Computed values

DSH predicts that Bi2Mg2NaK (space group No. 99) has a theoretical widest gap near the Fermi level of 0.869 eV and a theoretical gap between filled and empty levels of 0.869 eV.